We ran r²SCAN+rVV10 on a Ti atom (bonded to 4 O, and to O of the surface) of intact adsorbed Ti(OMe)4 on am-SiO2 with a surface OH concentration of 4.1 per nm² (coverage 0.69 per nm²) (remark: one small patch, and a learned potential made the glass; the surface is metastable, as it has a lower form) and found that its d_min(Ti–O) is 1.78 Å, its maximum bond distance r_max(Ti–O) is 2.12 Å, its d(Ti–O_surf) is 2.02 Å and its z coordinate relative to the highest non-hydrogen atom of the slab without adsorbate is 1.1 Å.
When a surface Ti atom (bonded to 4 O, and to 2 F of the adsorbate; 0.6 Å below the adsorbate-free surface's top heavy atom) beside reacted F2 (split into 2 × F (on Ti)) on pristine (101) facet of anatase TiO2 (coverage 0.86 per nm²) is calculated with r²SCAN+rVV10 (remark: other products may be lower), the d_min(Ti–O) is 1.91 Å, the maximum bond distance r_max(Ti–O) is 2.04 Å, the d_min(Ti_surf–F_ads) is 1.77 Å and the longest surface–adsorbate Ti–F bond is 2.01 Å.
We ran r²SCAN+rVV10 on a surface Ti atom (bonded to 3 O, and to 2 F of the adsorbate; 1.0 Å above the adsorbate-free surface's top heavy atom) beside reacted SF6 (split into F4S (with no bond to the surface) and 2 × F (on Ti)) on TiN(111) with a complete O monolayer at the would-be N positions and 1/3 ML of H bound to O (coverage 1.08 per nm²) (remark: an idealized termination; other products may be lower) and found that its d_min(Ti–O) is 1.83 Å, its maximum bond distance r_max(Ti–O) is 2.28 Å and its bond length between surface Ti and adsorbate F is 1.81 Å.
We ran r²SCAN+rVV10 on a Ti atom (bonded to 4 O, and to 3 O of the surface) of intact adsorbed Ti(OiPr)4 on bare (0001) surface of α-Al2O3 (coverage 0.73 per nm²) and found that its d_min(Ti–O) is 1.81 Å, its maximum bond distance r_max(Ti–O) is 2.11 Å, its length of the shortest bond from titanium to surface oxygen is 2.16 Å, its length of the longest bond from titanium to surface oxygen is 2.31 Å and its z coordinate relative to the highest non-hydrogen atom of the slab without adsorbate is 1.7 Å.
When a Ti atom (bonded to 4 O) of gaseous tetraisopropoxotitanium (Ti(OiPr)4) (isolated molecule) is calculated with r²SCAN+rVV10, the d_min(Ti–O) is 1.80 Å and the maximum bond distance r_max(Ti–O) is 1.81 Å.